Computed values

At the r2SCAN level, a Si dangling bond (backed by two O and one Si) with added Br near the interface of SiO2 on Si0.75Ge0.25(110) strained to Si (depth in a-SiO2 = 1.4 Å, relative to interface 1) (remark: one site in one model; the site was built around H, so may be tight; a lower structure may be missing; not checked against measurements) shows a passivation reaction energy (negative if exothermic) exchanging atoms with Br2 molecules (Fermi level at mid-gap of Si0.75Ge0.25) of -2.19 eV and a passivation reaction energy (negative if exothermic) from HBr, releasing 1/2 H2 (Fermi level at mid-gap of Si0.75Ge0.25) of -1.65 eV.